At the DFT (PBEsol) level, Li<sub>2</sub>CaSiO<sub>4</sub> (space group Cm) shows a calculated density of 2.88 g cm⁻³.
According to r2SCAN meta-GGA, PrGaO<sub>3</sub> (space group Pnma) has a calculated density of 7.33 g cm⁻³ and a signed distance to the hull of all other phases (positive above) of -10 meV atom⁻¹. Measurements on it find a density of 7.399 g/cm³ (perovskite, from unit-cell volume).
According to r2SCAN+rVV10, KNa<sub>4</sub>Sb<sub>4</sub> (space group Immm) has a calculated density of 4.19 g cm⁻³, a signed distance to the hull of all other phases (positive above) of 79 meV atom⁻¹, a cohesive energy E<sub>c</sub> of 2.26 eV/atom and a DOS at E<sub>F</sub> of 0.29 per eV per atom.
At the r2SCAN meta-GGA level, KNi<sub>3</sub>In<sub>5</sub> (space group P6/mmm) shows a calculated density of 6.05 g cm⁻³, a signed distance to the hull of all other phases (positive above) of 37 meV atom⁻¹, a cohesive energy E<sub>c</sub> of 3.18 eV/atom and a DOS at E<sub>F</sub> of 0.32 per eV per atom.
According to r2SCAN meta-GGA, L12 HfAl<sub>3</sub> has a calculated density of 6.41 g cm⁻³, a signed distance to the hull of all other phases (positive above) of 29 meV atom⁻¹ and a DOS at E<sub>F</sub> of 0.44 per eV per atom. When HfAl3 (I4/mmm) is measured, the density is 6.31 g/cm³ (X-ray).
At the r2SCAN+rVV10 level, Cs2Hg2BiSb (space group Imm2) shows a calculated density of 6.79 g cm⁻³, a signed distance to the hull of all other phases (positive above) of 5 meV atom⁻¹, a cohesive energy E<sub>c</sub> of 1.84 eV/atom and a DOS at E<sub>F</sub> of 0.05 per eV per atom.
At the r2SCAN+rVV10 level, ZnCl<sub>2</sub> (space group R-3m) shows a calculated density of 3.60 g cm⁻³, a signed distance to the hull of all other phases (positive above) of 16 meV atom⁻¹ and a cohesive energy E<sub>c</sub> of 2.84 eV/atom. In the lab, ZnCl2 (phase not stated) shows a cohesive energy of 2.67 eV per atom. In the lab, ZnCl2 (α, I-42d) shows a density of 2.91 g/cm³.
At the optB88-vdW level, Ge<sub>4</sub>Te<sub>3</sub>I<sub>2</sub> (space group Cm) shows a calculated density of 5.52 g cm⁻³.